Task: estimate the DFT-LDA result for Ge-doped polar orthorhombic Hf0.5Zr0.5O2 (Pca2₁) with Ge on 6.25% of cation sites ((001)-oriented film at 0% biaxial strain, single Hf15Zr15Ge2O64 special quasirandom structure) (remark: not checked against measurements).
Answer: mean static permittivity (at fixed strain) 23.6, static permittivity normal to the film (at fixed strain) 25.3, mean optical permittivity 5.29, static permittivity along the long axis a (at fixed strain) 19.5, static permittivity along b (at fixed strain) 25.8 and static permittivity along the polar axis c (at fixed strain) 25.3